Calculated properties

C4H3ClO4 in No. 14; r²SCAN+rVV10; field gradient Vzz (Cl): 36.4 ×10²¹ V/m²; field gradient's asymmetry (Cl): 0.20; quadrupole coupling size (Cl): 72.0 MHz; highest NQR line (Cl): 36.2 MHz
Zn2Au5Sr5 in No. 12; r²SCAN; field gradient Vzz (Zn): 6.17 ×10²¹ V/m²; field gradient's asymmetry (Zn): 0.01; quadrupole coupling size (Zn): 18.2 MHz; highest NQR line (Zn): 5.46 MHz
MgAgNaF4 in No. 74; r²SCAN; field gradient Vzz (Mg): -1.35 ×10²¹ V/m²; field gradient's asymmetry (Mg): 0.82; quadrupole coupling size (Mg): 6.50 MHz; highest NQR line (Mg): 1.77 MHz
Al4Zn3Sr in No. 123; r²SCAN; field gradient Vzz (Sr): 4.09 ×10²¹ V/m²; field gradient's asymmetry (Sr): 0.00; quadrupole coupling size (Sr): 30.1 MHz; highest NQR line (Sr): 5.02 MHz; field gradient Vzz (Al): -0.69 ×10²¹ V/m²; field gradient's asymmetry (Al): 0.09
stillwellite-type BaBAsO5; r²SCAN; field gradient Vzz (Ba): -11.6 ×10²¹ V/m²; field gradient's asymmetry (Ba): 0.29; quadrupole coupling size (Ba): 66.2 MHz; highest NQR line (Ba): 33.5 MHz; field gradient Vzz (B): -0.76 ×10²¹ V/m²; field gradient's asymmetry (B): 0.84
BiPb2KCl8 in No. 10; r²SCAN+rVV10; field gradient Vzz (K): 1.08 ×10²¹ V/m²; field gradient's asymmetry (K): 0.12; quadrupole coupling size (K): 1.57 MHz; highest NQR line (K): 0.786 MHz; field gradient Vzz (Pb): -9.62 ×10²¹ V/m²; field gradient's asymmetry (Pb): 0.74
IrRhCoFe in No. 47; r²SCAN; field gradient Vzz (Fe): 2.10 ×10²¹ V/m²; field gradient's asymmetry (Fe): 0.66; field gradient Vzz (Co): 8.47 ×10²¹ V/m²; field gradient's asymmetry (Co): 0.99; quadrupole coupling size (Co): 86.1 MHz; highest NQR line (Co): 16.5 MHz
Ga3LaSr in No. 63; r²SCAN; field gradient Vzz (Sr): 0.79 ×10²¹ V/m²; field gradient's asymmetry (Sr): 0.49; quadrupole coupling size (Sr): 5.84 MHz; highest NQR line (Sr): 0.954 MHz; field gradient Vzz (La): -2.23 ×10²¹ V/m²; field gradient's asymmetry (La): 0.52
InZnTlF6 in No. 74; r²SCAN; field gradient Vzz (In): -5.29 ×10²¹ V/m²; field gradient's asymmetry (In): 0.66; quadrupole coupling size (In): 98.7 MHz; highest NQR line (In): 15.9 MHz
In5YSr4 in No. 123; r²SCAN; field gradient Vzz (Y): 4.73 ×10²¹ V/m²; field gradient's asymmetry (Y): 0.00
InRhMg2 in No. 123; r²SCAN; field gradient Vzz (Mg): 0.66 ×10²¹ V/m²; field gradient's asymmetry (Mg): 0.00; quadrupole coupling size (Mg): 3.19 MHz; highest NQR line (Mg): 0.957 MHz; field gradient Vzz (Rh): 6.56 ×10²¹ V/m²; field gradient's asymmetry (Rh): 0.00
IrPtBa2N2 in No. 47; r²SCAN; field gradient Vzz (Ba): -15.5 ×10²¹ V/m²; field gradient's asymmetry (Ba): 0.01; quadrupole coupling size (Ba): 88.4 MHz; highest NQR line (Ba): 44.2 MHz
BiBa2SbO6 in No. 201; r²SCAN; field gradient Vzz (Bi): -0.078 ×10²¹ V/m²; field gradient's asymmetry (Bi): 0.00; quadrupole coupling size (Bi): 0.793 MHz; highest NQR line (Bi): 0.132 MHz; field gradient Vzz (Sb): 0.018 ×10²¹ V/m²; field gradient's asymmetry (Sb): 0.00
MnMgLaSi2 in No. 119; r²SCAN; field gradient Vzz (La): 2.34 ×10²¹ V/m²; field gradient's asymmetry (La): 0.00; quadrupole coupling size (La): 11.6 MHz; highest NQR line (La): 2.49 MHz; field gradient Vzz (Mg): -0.18 ×10²¹ V/m²; field gradient's asymmetry (Mg): 0.00
Tl2CuGeCl5 in Cmc21; r²SCAN+rVV10; field gradient Vzz (Cu): 11.6 ×10²¹ V/m²; field gradient's asymmetry (Cu): 0.03; quadrupole coupling size (Cu): 61.8 MHz; highest NQR line (Cu): 30.9 MHz; field gradient Vzz (Ge): -7.26 ×10²¹ V/m²; field gradient's asymmetry (Ge): 0.17
ordered Cs0.5Na0.5NO3 in No. 15; r²SCAN; field gradient Vzz (Cs): -2.93 ×10²¹ V/m²; field gradient's asymmetry (Cs): 0.77; quadrupole coupling size (Cs): 0.243 MHz; highest NQR line (Cs): 0.049 MHz; field gradient Vzz (Na): -0.21 ×10²¹ V/m²; field gradient's asymmetry (Na): 0.25
Ru2VSc in No. 123; r²SCAN; field gradient Vzz (Sc): 0.89 ×10²¹ V/m²; field gradient's asymmetry (Sc): 0.00; quadrupole coupling size (Sc): 4.76 MHz; highest NQR line (Sc): 1.02 MHz; field gradient Vzz (V): -0.13 ×10²¹ V/m²; field gradient's asymmetry (V): 0.00
Sn2InAg2 in No. 2; r²SCAN; field gradient Vzz (In): -13.0 ×10²¹ V/m²; field gradient's asymmetry (In): 0.33; quadrupole coupling size (In): 243 MHz; highest NQR line (In): 40.1 MHz
CuAgSe2 in No. 12; r²SCAN; field gradient Vzz (Ag): -13.8 ×10²¹ V/m²; field gradient's asymmetry (Ag): 0.12; field gradient Vzz (Cu): -2.53 ×10²¹ V/m²; field gradient's asymmetry (Cu): 0.50; quadrupole coupling size (Cu): 13.4 MHz; highest NQR line (Cu): 7.00 MHz
SnCdFr2 in No. 63; r²SCAN; field gradient Vzz (Fr): -10.3 ×10²¹ V/m²; field gradient's asymmetry (Fr): 0.11; field gradient Vzz (Cd): -24.8 ×10²¹ V/m²; field gradient's asymmetry (Cd): 0.30; field gradient Vzz (Sn): -3.61 ×10²¹ V/m²; field gradient's asymmetry (Sn): 0.96
LaYCoCu in Amm2; r²SCAN; field gradient Vzz (Co): 3.51 ×10²¹ V/m²; field gradient's asymmetry (Co): 0.12; quadrupole coupling size (Co): 35.7 MHz; highest NQR line (Co): 7.63 MHz; field gradient Vzz (Cu): -7.31 ×10²¹ V/m²; field gradient's asymmetry (Cu): 0.20
PdZrGe in No. 62; r²SCAN; field gradient Vzz (Zr): -3.07 ×10²¹ V/m²; field gradient's asymmetry (Zr): 0.03; quadrupole coupling size (Zr): 13.0 MHz; highest NQR line (Zr): 3.91 MHz; field gradient Vzz (Pd): -1.40 ×10²¹ V/m²; field gradient's asymmetry (Pd): 0.79
CuCo2Nb in No. 123; r²SCAN; field gradient Vzz (Nb): 1.49 ×10²¹ V/m²; field gradient's asymmetry (Nb): 0.00; quadrupole coupling size (Nb): 11.6 MHz; highest NQR line (Nb): 1.93 MHz; field gradient Vzz (Co): -2.71 ×10²¹ V/m²; field gradient's asymmetry (Co): 0.08
ZnIr2Ba in No. 160; r²SCAN; field gradient Vzz (Ba): -18.7 ×10²¹ V/m²; field gradient's asymmetry (Ba): 0.00; quadrupole coupling size (Ba): 107 MHz; highest NQR line (Ba): 53.3 MHz; field gradient Vzz (Zn): 12.5 ×10²¹ V/m²; field gradient's asymmetry (Zn): 0.00